{"formula": "Co4Fe2SiZn", "sg": "P4/mmm", "case": "1 + 1 superlattice", "xc": "hybrid DFT (HSE06)", "electronic density of states near the Fermi level (within about 0.4 eV) [states/eV per atom]": 0.395, "spin polarization near the Fermi level [%]": -35.91, "largest local spin magnetic moment μ_spin [μ_B]": 3.153}
{"formula": "A15 Nb3Te", "xc": "SCAN", "electronic density of states near the Fermi level (within about 0.4 eV) [states/eV per atom]": 0.489}
{"formula": "As2CuLa2Ni", "sg": "P-6m2", "xc": "OFR2", "electronic density of states near the Fermi level (within about 0.4 eV) [states/eV per atom]": 0.613}
{"formula": "ordered Hf0.5Zr0.5CuSn2", "sg": "P4mm", "xc": "DFT (PBEsol)", "electronic density of states near the Fermi level (within about 0.4 eV) [states/eV per atom]": 0.426}
{"formula": "InNb6Sn", "sg": "P-4m2", "case": "2 + 2 superlattice", "xc": "TM", "remark": "doubtful: the average over energy may be far from the value at the Fermi level itself, and can even change the other way", "electronic density of states near the Fermi level (within about 0.4 eV) [states/eV per atom]": 1.234}
{"formula": "Cs2MoBr6", "sg": "P-3m1", "xc": "AM05", "electronic density of states near the Fermi level (within about 0.4 eV) [states/eV per atom]": 0.422, "spin polarization near the Fermi level [%]": 99.11, "largest local spin magnetic moment μ_spin [μ_B]": 1.718}
{"formula": "ScTiAu2", "sg": "Pmm2", "case": "1 + 1 superlattice", "xc": "hybrid DFT (HSE06)", "electronic density of states near the Fermi level (within about 0.4 eV) [states/eV per atom]": 0.450, "spin polarization near the Fermi level [%]": -12.18, "Hill-averaged shear modulus GH [GPa]": 25.80, "Young's modulus E in the Hill approximation [GPa]": 72.19, "Γ-point frequency of the computational cell's topmost phonon branch [cm^-1]": 218.3, "largest local spin magnetic moment μ_spin [μ_B]": 0.907}
{"formula": "Ga2IrLi2Ni2Ru", "sg": "P-4m2", "case": "1 + 1 superlattice", "xc": "vdW-DF2", "electronic density of states near the Fermi level (within about 0.4 eV) [states/eV per atom]": 0.637}
{"formula": "CoNiCuAl3", "sg": "Pmmm", "case": "1 + 1 superlattice", "xc": "DFT (PBEsol)", "electronic density of states near the Fermi level (within about 0.4 eV) [states/eV per atom]": 0.437, "spin polarization near the Fermi level [%]": -3.35, "largest local spin magnetic moment μ_spin [μ_B]": 0.277}
{"formula": "AsNSc2", "sg": "R-3m", "xc": "DFT (PBEsol)", "electronic density of states near the Fermi level (within about 0.4 eV) [states/eV per atom]": 0.388}
{"formula": "Bi2InSr", "sg": "P4/mmm", "xc": "DFT (PBEsol)", "electronic density of states near the Fermi level (within about 0.4 eV) [states/eV per atom]": 0.413, "Hill-averaged shear modulus GH [GPa]": 20.01, "Young's modulus E in the Hill approximation [GPa]": 51.90, "elastic constant C11 [GPa]": 64.44, "elastic constant C12 [GPa]": 36.80, "elastic constant C13 [GPa]": 30.86}
{"formula": "GaMgTi", "sg": "P63/mmc", "xc": "DFT (LDA)", "electronic density of states near the Fermi level (within about 0.4 eV) [states/eV per atom]": 0.645}
{"formula": "Se4WZr", "sg": "Cm", "xc": "rVV10", "electronic density of states near the Fermi level (within about 0.4 eV) [states/eV per atom]": 0.573}
{"formula": "Co3Ge4PtZr2", "sg": "P-4m2", "xc": "MS0", "electronic density of states near the Fermi level (within about 0.4 eV) [states/eV per atom]": 0.439}
{"formula": "Au2MnRhS4", "sg": "P2/c", "case": "2 + 2 superlattice", "xc": "HISS", "remark": "doubtful: the cell isn't fully relaxed", "electronic density of states near the Fermi level (within about 0.4 eV) [states/eV per atom]": 0.068, "spin polarization near the Fermi level [%]": 99.22, "largest local spin magnetic moment μ_spin [μ_B]": 3.898}
{"formula": "TaNbRu2Co2Pt2", "sg": "Pmmm", "case": "2 + 2 superlattice", "xc": "DFT (PBEsol)", "electronic density of states near the Fermi level (within about 0.4 eV) [states/eV per atom]": 0.802}